DFT results

dielectric-dependent range-separated hybrid r²SCAN gives Hf on N's site in free-standing monolayer h-BN (remark: a charge is only barely stable) a most stable charge with Fermi level in mid gap of 0.00 e, a highest stable charge of 2 e and a lowest stable charge of -1 e. HSE06 hybrid DFT gives substitutional defect Cd_W in an unsupported 2H-WS2 sheet one monolayer thick a most stable charge with Fermi level in mid gap of 0.00 e, a highest stable charge of 1 e and a lowest stable charge of -1 e. rev-vdW-DF2 predicts that substrate-free 1L 2H-MoSe2 containing an intralayer Mn interstitial has a most stable charge with Fermi level in mid gap of 0.00 e. dielectric-dependent range-separated hybrid r²SCAN predicts that substrate-free 1L 2H-MoTe2 containing an intralayer Mn interstitial has a most stable charge with Fermi level in mid gap of 0.00 e, a highest stable charge of 1 e and a lowest stable charge of -1 e. rev-vdW-DF2 gives N_ad on free-standing ML GaS a most stable charge with Fermi level in mid gap of 0.00 e. dielectric-dependent range-separated hybrid r²SCAN predicts that C on an outer N site in free-standing monolayer MoSi2N4 has a most stable charge with Fermi level in mid gap of -1 e, a highest stable charge of 0.00 e and a lowest stable charge of -1 e. HSE06 hybrid DFT gives Cr adatom on free-standing monolayer phosphorene a most stable charge with Fermi level in mid gap of 1 e, a highest stable charge of 1 e and a lowest stable charge of 0.00 e. dielectric-dependent range-separated hybrid r²SCAN gives Si on Se's site in free-standing monolayer GaSe a most stable charge with Fermi level in mid gap of 0.00 e, a highest stable charge of 1 e and a lowest stable charge of -2 e. rev-vdW-DF2 predicts that Ag on Pd's site in free-standing monolayer PdS2 (pentagonal) has a most stable charge with Fermi level in mid gap of 0.00 e. HSE06 hybrid DFT gives a single-atom Ni adsorbate on the S face of unsupported Janus 2H WSSe monolayer a most stable charge with Fermi level in mid gap of 0.00 e, a highest stable charge of 1 e and a lowest stable charge of 0.00 e. dielectric-dependent range-separated hybrid r²SCAN gives an adatom of H on free-standing monolayer WSi2N4 a most stable charge with Fermi level in mid gap of -1 e, a highest stable charge of 1 e and a lowest stable charge of -1 e. r²SCAN with HSE06 band edges predicts that interstitial Ru (Ru_i) in YAl3N4 (Cm) (an ordered alloy, with the pure elements as reservoirs) (remark: a lower state may be missing; the guest may have taken a host atom's site; not checked against measurements) has a most stable charge with Fermi level in mid gap of 1 e. dielectric-dependent range-separated hybrid r²SCAN predicts that a single F atom adsorbed on a suspended 2H-WTe2 monolayer has a most stable charge with Fermi level in mid gap of -1 e, a highest stable charge of 1 e and a lowest stable charge of -1 e. r²SCAN+rVV10 predicts that N adsorbed on free-standing monolayer 1T-ZrS2 (remark: a further charge may be stable) has a most stable charge with Fermi level in mid gap of 0.00 e. rev-vdW-DF2 predicts that intralayer B interstitial in free-standing monolayer 1T-HfS2 (remark: a further charge may be stable) has a most stable charge with Fermi level in mid gap of 1 e.